First-principles data

Calculations on an O atom (in CH2O; bonded to C, and to Si of the surface; accepting an H bond from O) of reacted HCHO (turned into C2H5O (with CH3 from the slab, on Si)) on trimethylsilylated α-cristobalite SiO2(101) (2.4 OSiMe3/nm², 2.4 OH/nm²) (coverage 0.61 × 10¹⁴ cm⁻²) with r²SCAN on r²SCAN+rVV10 geometries (remark: one of several forms of this termination; other products may be lower) yield a Bader charge on O in the ground state of -1.39 e, a Bader atomic charge q(O) in the core-hole final state, hole charge counted of -0.79 e and an increase in the adsorbate's Bader electron population with the core hole (an overestimate of the charge transfer) of 0.39.
Calculations on gaseous As(SMe)3⁻ (doublet, anion of: tris(methanethiolato)arsine) with ωB97X-D3(BJ) yield a zero-point energy correction of 3.185 eV.
With RPBE, we obtain for lanthanum at the coincidence-lattice interface of copper (111) with the nitrogen-terminated (111) face of TiN (one impurity atom per 0.66 nm², near-coincidence match of 4:3 surface cells, in-plane rotation 30°, misfit accommodated by straining TiN -2.4% and -2.4%) (remark: not checked against measurements; an idealized interface, with no sites tried inside the TiN; may depend strongly on the coverage; the two sides sheared, so it depends on the coverage) a min E_seg vs. substitutional solute in bulk Cu (E_seg < 0: segregation favored) of -2.22 eV.
Calculations on N_{O}-Ti_{Mg} in MgO (Fm-3m, #225) (charge -1, spin 1, about C2 symmetry, nucleus: O with 5 Mg at 2.03 to 2.14 Å and 1 Ti at 2.19 Å, 2.19 Å from the atom with the most spin, mean of 2 alike) with DD-PBE0 on HSE06 geometries yield an isotropic hyperfine interaction with the oxygen-17 nucleus of 0.77 MHz, an axial component of the ¹⁷O hyperfine tensor, (A∥ − A_iso)/2 of -1.47 MHz, a ¹⁷O nuclear quadrupole coupling e²Qq/h of -0.23 MHz and a Voronoi spin population of the atom of 0.040 electrons.
With DFT-r2SCAN, we obtain for a Ga atom (bonded to 5 O; 3.81 Å from the defect) at an O vacancy holding one H (charge -1; as H on metal; the missing O was bonded to 3 Ga; nearest metals Ga at 1.4 Å, Ga at 1.9 Å, Ga at 2.0 Å, Ga at 3.2 Å and Ga at 3.5 Å) in amorphous InGaO_x (In/Ga = 1/5) (remark: such values missed their lab check; a learned potential made the glass; metals trap two of the electrons, and in HSE06 such forms are almost never as stable as charge +1) a NQCC C_Q for Ga-71 of 18.4 MHz and an EFG asymmetry parameter η of 0.70.
With DFT-HSE06, we obtain for F_{O}-H_{i} in alpha-Al2O3 (total magnetic moment 1 μB for q = +3 and 0 μB for q = +2, metastable configuration at q = +3) (remark: the pair isn't bound at some charges) a triple donor level (3+/2+) above E_v of 0.12 eV and a triple donor level (3+/2+) below E_c of 7.99 eV.
Calculations on Pca2₁ HfO2 with 12.5% Ti on the cation sites (+2% biaxial strain relative to the polar phase's (001) plane, lowest-energy orientation for this phase, one Hf28Ti4O64 SQS cell) with HSE06 on r²SCAN+rVV10 geometries (remark: not checked against measurements) yield a theoretical band-gap energy (counting any defect levels) of 4.7 eV.
Calculations on Mg on Ga's site next to Mg on Ga's site in β-Ga2O3 (C2/m) (charge +1, spin 3/2, on the Ga site with 6 O at a mean 2.00 Å and the Ga site with 6 O at a mean 2.00 Å, about C1 symmetry, nucleus: O with 3 Ga at 1.89 to 2.01 Å, 4.05 Å from the atom with the most spin) with r²SCAN on HSE06 geometries (remark: in a test radical the isotropic part was over 25% off the all-electron value) yield an isotropic hyperfine interaction with the oxygen-17 nucleus of -20.9 MHz and an axial component of the ¹⁷O hyperfine tensor, (A∥ − A_iso)/2 of -16.1 MHz.
With DD-PBE0 on HSE06 geometries, we obtain for N_{B}-V_{B} in h-BN (P63/mmc, #194) (at the measured lattice, charge 0, spin 1/2, about Cs symmetry, nucleus: B with 3 N at 1.38 to 1.55 Å, 3.7 Å from the atom with the most spin) an isotropic component of the boron-11 hyperfine interaction of 5.74 MHz, an A_dip(¹¹B) (A∥ = A_iso + 2A_dip) of 5.39 MHz, a nuclear quadrupole coupling constant of ¹¹B of 2.93 MHz and a Voronoi spin population of the atom of 0.010 electrons.
Calculations on an O atom (bonded to 2 Ga and 1 Zn; 2.81 Å from the defect) at an O vacancy holding one H (charge +1; as H on metal; the missing O was bonded to 2 Ga and 1 Zn; nearest metals Ga at 1.9 Å, Zn at 2.0 Å, Ga at 2.5 Å, Ga at 2.5 Å and Zn at 3.5 Å) in amorphous GaZnO_x (Ga/Zn = 2/1) with DFT-r2SCAN (remark: such values missed their lab check; a learned potential made the glass; includes a lasting rearrangement of the glass) yield a ¹⁷O quadrupolar coupling constant C_Q of 5.04 MHz and an EFG asymmetry parameter η of 0.71.
Calculations on tetragonal (P42/nmc) Hf0.5Zr0.5O2 with Zn on 3.12% of the cation sites and compensating vacancies on 1.56% of the O sites (clamped to the polar phase's (111) plane at +2% biaxial strain, in its own lowest orientation, one quasi-random Zr16Hf15ZnO63 cell) with r²SCAN+rVV10 (remark: the tetragonal cell is distorted, and is tetragonal only on average) yield a calculated density of 7.999 g/cm^3 and an effective frequency of the polar phonons of 232 cm-1.
With DFT-r2SCAN, we obtain for Nb_{Ti} in CTi (Fm-3m, #225) a partial charge on niobium from Bader analysis of 1.94 e, a Nb site moment, m(Nb) of 0 Bohr magnetons, a V_rel of 2.4 Å^3 and a d_min(Nb-C) of 2.18 angstrom.
Calculations on interstitial H in amorphous In2O3 (in cells of 150 atoms) (H attached to In (1.81 Å) and a second In (2.03 Å), 2.27 Å from the closest O, charge state q = -1) with DFT-r2SCAN (remark: a learned potential made the glass; this method's wavenumbers just missed their lab check) yield a wavenumber of the stiffest harmonic H mode of 1519 cm-1 and a net atomic charge of H from Bader analysis of -0.45 e.
Calculations on a shorted metal-ferroelectric-metal structure of Pca2_1 Hf0.5Zr0.5O2(001) with Ti-terminated TiN(111) as top and bottom electrodes (8 cation planes thick, ordered alloy, rock-salt TiN strained to fit the film, abrupt single-domain model, polarization counted from cubic fluorite, with La in place of all the outermost cations and 1/2 O removed for each outermost cation at its top interface) with LDA on r²SCAN+rVV10 geometries (remark: not checked against measurements; sensitive to spin) yield a polarisation-induced change in mean electron barrier Δφ_n (both interfaces, up state minus down state) of -0.13 eV.
With rev-vdW-DF2, we obtain for the reaction AlH3(N(CH3)3)* → AlH3* + N(CH3)3* on Al/Cu-terminated θ-CuAl2(101) (remark: this method missed its lab check; a bond is so stretched that an adsorbate may be little more than its pieces; the barrier may be far too high, as the path may not begin at the reactant's lowest pose; it probably has a faster way to split) a forward activation barrier from the adsorbed reactant of 0.65 eV.
With ωB97X-D3(BJ), we obtain for the homogeneous gas-phase protolytic reaction between SiClI2CH3 and HI producing SiClI3 and CH4 a ΔS_r(T = 298 K, P = 1 bar) of -18.5 J/(mol K) and a ZPE correction to ΔH_rxn of 8.1 kJ/mol.